Simulation summary

crystal & system & theory & remark & substitutional Pt energy relative to the most stable Pt site there [eV] & energy of the Pt_Rh–v_Rh pair above the most favourable Pt configuration there [eV] & relative energy of the Pt interstitial or interstitialcy, referenced to the most stable Pt state there [eV] \\
\hline
Pt diffusion along the coincidence interface of Rh(111) with O-terminated α-quartz SiO2(0001) & matched at 13:4 surface cells, rotated by 13.9°, SiO2 strained by -1.5% and -1.5% & DFT-PBEsol & the same calculation in r2SCAN missed its lab check; an idealized interface & 0.00 & 0.44 & 1.08 \\